DFT results

| Formula | Space group | Method | Remark | Direction-averaged hole mass mh (harmonic mean) [m0] |
|---|---|---|---|---|
| Zn2GeSiSbP3 | P1 | DFT (LDA) | - | 0.192 |
| LaSnSbS6 | P312, no. 149 | DFT (r2SCAN) | - | 1.463 |
| Ga2Al2N3P | Cmm2 | M11-L | doubtful | 0.453 |
| ordered HfS0.5Se1.5 | Pm, no. 6 | rev-vdW-DF2 | - | 0.277 |